Calculated properties

Calculations on Pa2NiSbP (P63/mmc) with r2SCAN yield an energy above the convex hull of competing phases of 56 meV per atom and a total DOS at the Fermi energy of 0.15 per eV per atom.